Computed values

When the (101) face of MgBeSn2P4 in I-4, no. 82 is calculated with r2SCAN (remark: may be polar), the surface energy is 1.03 J/m2.